Computed values

ilmenite CdSnO3 by DFT-PBEsol -> heat of formation -1.5 eV per atom
CuGeO2 [P4/nmm] by rev-vdW-DF2 -> lattice constant a 3.742 angstrom, c-axis length 7.670 angstrom, volumetric mass density 5.201 g/cm3, mean NN distance 1.968 angstrom
W2CAl [R-3m] by DFT-PBEsol -> average volume per atom 13 A^3/atom
NbSe2, nanosheet by DFT (LDA) -> work function Φ 5.2 eV
AgScO2 [R-3m], on the lattice of AgFeO2 by DFT-PBEsol -> mean NN distance 1.991 angstrom, mean distance between the scandium site and the 6 closest atoms 1.992 angstrom
Ni3Ga2Sb2 [C2/m], uniaxial [100] strain of +3%, laterally clamped by DFT-PBE -> mean NN distance 2.465 angstrom, min. Ga–1NN distance 2.418 angstrom, maximum first-shell Ga–neighbour separation r_max 2.497 angstrom
Ga3P2As [Cc], -3% biaxial strain in the (001) plane by HSE06@PBE -> calculated bandgap 1.8 eV
Ga2AlBN4 [Pm] by DFT-PBEsol -> electron effective mass m* 0.36 mₑ
TaNi [Pm-3m], on the lattice of TaRu by DFT (LDA) -> DOS within ~0.2 eV of E_F 1.441 states/eV per atom, mean magnitude of the group velocity on the Fermi surface 3.159 10⁵ m/s, max. atomic spin moment m_s 0.000 μ_B
SnGe3Te4 [Pm] by rev-vdW-DF2 (remark: doubtful: the gap is so narrow that the bands may be crossed or inverted) -> calculated E_g (direct) 0.440 eV
Al3B5N8 [P3m1], at 2 gigapascals by r²SCAN+D3(BJ) -> DOS within ~0.4 eV of E_F 0.160 states/eV per atom
In2Ga3PAs4 [R3m] by PET-MAD-S 1.6+D3(BJ) (machine-learned potential) -> average volume per atom 24 A^3/atom